Computed values

- Li2TaNbO6 in R-3: PBEsol reciprocal of the direction-averaged inverse hole effective mass 1.652 m₀
- zinc-blende Si0.5Ge0.5, under biaxial strain of -0.75% in the (001) plane: PBE reciprocal of the direction-averaged inverse hole effective mass 0.136 m₀, strain-induced change in total energy 1.186 meV/atom, direction-averaged in-plane stress σip (positive for tension) -1.107 GPa